Q: What does r²SCAN ΔSCF on r²SCAN+rVV10 geometries give for a C atom (bonded to 3 H and C; one of 4 alike) of intact adsorbed Si(OEt)4 on uncovered, distorted (100) face of TaN in its cubic phase (adsorbed at a surface density of 0.65 × 10¹⁴ per cm²) (remark: its lab check passed, but had no case like this; the thin slab distorts; the surface is metastable, as it has a lower form; the slab is probably too thin, so it may be 0.4 eV off; the hole is probably overscreened in this small cell)?
A: The BE(C 1s) relative to the Fermi edge with single-line experimental calibration is 286.04 eV.

Task: estimate the PBEsol ΔSCF on r²SCAN+rVV10 geometries result for a C atom (in a molecule with no bond to the surface; bonded to 2 H and 2 C; one of 2 alike) of intact adsorbed (benzene)(1,3-cyclohexadiene)ruthenium on am-Al2O3 with a surface OH concentration of 7.2 per nm² (adsorbed at a surface density of 0.90 × 10¹⁴ per cm²) (remark: its lab check passed, but had no case like this; one small patch, and a learned potential made the glass; the surface is metastable, as it has a lower form).
Answer: E_B(C 1s) (adsorbate-free surface E_vac = 0, calibrated to one experimental line) 289.33 eV

Q: What does PBEsol ΔSCF on r²SCAN+rVV10 geometries give for a C atom (in C11H24N3Zr; bonded to 3 H, N and Zr) of reacted ZrCp(NMe2)3 (turned into C11H24N3Zr (with H from the slab, on Hf and O)) on hydroxylated (001) surface of monoclinic HfO2 with 7.6 bridging OH groups per nm² (adsorbed at a surface density of 0.95 × 10¹⁴ per cm²) (remark: its lab check passed, but had no case like this; other products may be lower)?
A: The E_B(C 1s) (adsorbate-free surface E_vac = 0, calibrated to one experimental line) is 290.12 eV.

Q: What does r²SCAN ΔSCF on r²SCAN+rVV10 geometries give for a C atom (in CH5InN; bonded to 3 H and In) of the adsorbed product of the step O-InMe2* + NH3 → O-InMe(NH2)* + CH4 (earlier: InMe3 binds at O-H and loses Me as CH4) on α-cristobalite SiO2(101) surface with 4.9 single silanol groups per nm² (adsorbed at a surface density of 0.61 × 10¹⁴ per cm²) (remark: its lab check passed, but had no case like this; the product may have lower forms)?
A: The E_B(C 1s) (adsorbate-free surface E_vac = 0, calibrated to one experimental line) is 290.10 eV.

Q: What does r²SCAN ΔSCF on r²SCAN+rVV10 geometries give for a C atom (bonded to 3 H and N; C-N 1.45 Å; one of 6 alike) of intact adsorbed Hf(NMe2)4 on hydroxylated (111) surface of MgO with a bridging OH coverage of 13.1 nm⁻² (adsorbed at a surface density of 1.09 × 10¹⁴ per cm²) (remark: its lab check passed, but had no case like this)?
A: The E_B(C 1s) (adsorbate-free surface E_vac = 0, calibrated to one experimental line) is 289.06 eV.

Task: estimate the r²SCAN ΔSCF on r²SCAN+rVV10 geometries result for a C atom (in C4O4W; bonded to O and W, and to 2 Co of the surface) of the adsorbed product of the step W(CO)5* → W(CO)4* + CO* (earlier: W(CO)6 dissociates at its bond to CO) on bare Co(0001) slab (adsorbed at a surface density of 1.19 × 10¹⁴ per cm²) (remark: its lab check passed, but had no case like this; the product may have lower forms).
Answer: BE(C 1s) relative to the Fermi edge with single-line experimental calibration 285.11 eV

Task: estimate the r²SCAN ΔSCF on r²SCAN+rVV10 geometries result for a C atom (bonded to 2 O and C, and to Si of the surface) of intact adsorbed acetic acid on clean β-Si3N4(10-10) surface (adsorbed at a surface density of 0.76 × 10¹⁴ per cm²) (remark: its lab check passed, but had no case like this; at best metastable, as a reacted form is lower; a bond of the surface opens).
Answer: E_B(C 1s) (adsorbate-free surface E_vac = 0, calibrated to one experimental line) 292.49 eV

Task: estimate the HSE06 ΔSCF on r²SCAN+rVV10 geometries result for a C atom (bonded to 3 H and C) of intact adsorbed EtCOOH on bare Ge(100), with buckled dimers (p(2×2)) (coverage 0.78 per nm²).
Answer: E_B(C 1s) (adsorbate-free surface E_vac = 0, calibrated to one experimental line) 290.20 eV

Task: estimate the RPBE ΔSCF on r²SCAN+rVV10 geometries result for a C atom (bonded to H and C, and to 2 Ru of the surface) of intact adsorbed C2H2 on H-covered Ru(0001) (θ = 1 ML, fcc sites) (adsorbed at a surface density of 0.99 × 10¹⁴ per cm²) (remark: at best metastable, as a reacted form is lower; a bond of the surface opens).
Answer: BE(C 1s) relative to the Fermi edge with single-line experimental calibration 283.65 eV

Q: What does RPBE ΔSCF on r²SCAN+rVV10 geometries give for a C atom (bonded to H and 2 C, and to Ir of the surface; C-C 1.48 to 1.51 Å, C-surface Ir 2.10 Å; one of 3 alike) of intact adsorbed RuCp2 on bare Ir(111) (coverage 0.98 per nm²) (remark: its lab check passed, but had no case like this; partly dissociated, with a bond stretched by over 18%; at best metastable, as a reacted form is lower)?
A: The BE(C 1s) relative to the Fermi edge with single-line experimental calibration is 283.72 eV.

Q: What does RPBE ΔSCF on r²SCAN+rVV10 geometries give for a C atom (in C5H13O2Si; bonded to 3 H and C) of reacted Si(nPr)(OMe)3 (split into C5H13O2Si (on W) and CH3O (on W)) on bare W(110) slab (adsorbed at a surface density of 0.67 × 10¹⁴ per cm²) (remark: its lab check passed, but had no case like this; other products may be lower; the hole is probably overscreened in this small cell; a charge-transfer final state, so the main line may lie higher)?
A: The BE(C 1s) relative to the Fermi edge with single-line experimental calibration is 285.46 eV.